Calculated properties

[HSE06 hybrid DFT] Rh2MnSb [I4/mmm, tetragonal], (100) face, 6.1 Å film (remark: doubtful: it includes the strain energy of another functional's geometry): surface energy = 1.49 J/m2
[r2SCAN+rVV10] InGeI3 [Cmcm, orthorhombic]: computed largest eigenvalue gap in the neighborhood of the Fermi level = 1.662 eV, computed HOMO-LUMO energy gap ΔE_HL = 1.662 eV
[TM] In2Ti5Sb [I4/mmm, tetragonal], neutral Sb monovacancy, 32-atom cell: D(E) averaged from about 0.4 eV below to about 0.4 eV above E_F = 1.068 states/eV per atom
[DFT-LDA] AlInTiHf [I4/mmm, tetragonal] (remark: doubtful: it includes the strain energy of another functional's geometry): Ti2InAl–Hf2InAl mixing energy (P4/mmm endmembers as reference) = 5.588 meV atom⁻¹
[DFT (PBEsol)] FeTaZr2, (110) surface slab, about 9 Å thick: lattice parameter a = 4.376 Å, b-axis length = 7.418 Å, mean nearest-neighbor separation = 2.601 Å, separation of the outermost nuclei along the surface normal = 6.740 Å
[PBEsol+D3(BJ)] Bi4STe4Se [Cm] (remark: doubtful: it includes the strain energy of another functional's geometry): heat of formation = -0.28 eV/atom
[PBE0] cubic CsCdCl3 [Pm-3m], neutral Cs vacancy, 40-atom cell: computed HOMO-LUMO energy gap ΔE_HL = 0.000 eV, highest spin magnetic moment among all atomic sites = 0.038 μB
[r2SCAN meta-GGA] TaTe2 (tantalum ditelluride), substitutional Bi on the Ta site in a sheet, 1 in 12: ΔE_sub = 1.48 eV
[AM05] Pd12AuBi3 [P4/mmm], Pt substituting for Pd (site 2 of 5), 1 in 24: D(E) averaged from about 0.4 eV below to about 0.4 eV above E_F = 0.533 states/eV per atom
[HSE06 hybrid DFT] RuMnScSi2 [I-4m2, tetragonal]: magnetic moment = 0.58 μ_B/atom
[PET-OMAD-S (machine-learned potential)] Y5Pd4In [P4/mmm], (101) surface, 13.7 Å film: surface energy = 1.37 J/m2
[HSE06 hybrid DFT] corundum-type vanadium sesquioxide, substitutional P on the O site, 1 in 24 (remark: doubtful: the result may owe much to the strain of another method's geometry): D(E) averaged from about 0.4 eV below to about 0.4 eV above E_F = 0.013 states/eV per atom
[r2SCAN meta-GGA] Zn2MgS3 [P63mc, hexagonal], substitutional Cl on the S site (next to 3 Mg and 1 Zn), 4.17% Cl: lattice parameter a = 3.889 Å, c = 19.07 Å, average bond length at the dopant site (4 nearest neighbors) = 2.625 Å, per-atom volume change ΔV/V_0 = 1.137 %
[DFT (PBEsol)] In4AuIrSr2 [Amm2, orthorhombic]: heat of formation = -0.49 eV/atom
[r2SCAN+rVV10] NiZr2Ge2 [C2/m, monoclinic]: heat of formation = -0.88 eV/atom
[r2SCAN+SOC] GaHfSc2 [P4/mmm, tetragonal], (110) face, 4.5 Å film: electron work function = 3.64 eV
[DFT (PBEsol)] SnInAu [F-43m, cubic], (110) face, 11.7 Å film: D(E) averaged from about 0.2 eV below to about 0.2 eV above E_F = 0.445 states/eV per atom
[DFT (PBEsol)] MnMg2I6, free-standing 2D crystal: highest spin magnetic moment among all atomic sites = 4.484 μB
[r2SCAN+D3(BJ)] Mo3S2Se3Te [Cm, monoclinic] (remark: doubtful): m_e* = 0.62 m₀
[r2SCAN meta-GGA] Cs2PtF6 (cesium hexafluoroplatinate(IV)) [P-3m1, trigonal], (10-10) face, 10.7 Å film: EA = 2.68 eV
[PET-OMAD-S (machine-learned potential)] CdHgZnS3 [Pmm2], neutral H interstitial, 24-atom cell, from the pure elements: formation energy = 0.88 eV
[optB86b-vdW] GeP [R-3m], sheet, 4 layers: E_vac − E_VBM = 4.97 eV
[r2SCAN meta-GGA] Pd2LaCaAs2 [P-3m1, trigonal], neutral As monovacancy, 24-atom cell: mean radial displacement of the defect's first coordination shell (positive outward) = -0.847 Å, largest host-atom relaxation distance = 0.847 Å
[r2SCAN meta-GGA] CuSeO4 (copper selenate) [C2/c, monoclinic], neutral Cu monovacancy, 36-atom cell: mean radial displacement of the defect's first coordination shell (positive outward) = 0.189 Å, largest host-atom relaxation distance = 0.314 Å